With r2SCAN+SOC, we obtain for TiPdZnAl [#216] an atomic volume of 14.8 Å³/atom.

Calculations on Y2FeRu3As2P2 [#5] with DFT-PBEsol yield an atomic volume of 15.7 Å³/atom.

Calculations on ordered ZnSnAs0.5Sb1.5 [#5] with PET-OMat-S (machine-learned potential) yield an atomic volume of 31.1 Å³/atom.

With DFT-r2SCAN, we obtain for Cr3Pd [#223] an atomic volume of 12.3 Å³/atom.

With DFT-PBEsol, we obtain for VGa2Al8 [#2] an atomic volume of 15.7 Å³/atom.

Calculations on Ca2Au2MgZn3Ga2 [C2] with DFT-PBEsol yield an atomic volume of 19.3 Å³/atom.

With r2SCAN+D3(BJ)-ATM, we obtain for ordered LaSe0.5S0.5 [#123] an atomic volume of 26.7 Å³/atom.

With optPBE-vdW, we obtain for Mg4Zn4SeTe7 [Pmm2] an atomic volume of 31.3 Å³/atom.